First-principles data

- Sn₃ZnCa₂ [P6₃/mmc]: DFT-r2SCAN total solar absorptance of an opaque surface 48 %, T_vis of a 10 nm film 13 %, width of the hyperbolic region 0.00 eV, avg. Im ε_inter for λ from 800 to 2500 nm 7.5
- Mg2IrZn3 [R-3m]: DFT-r2SCAN average QTAIM atomic volume of Mg 6.2 Å^3, average QTAIM atomic volume of Ir 30.1 Å^3, average QTAIM atomic volume of Zn 17.1 Å^3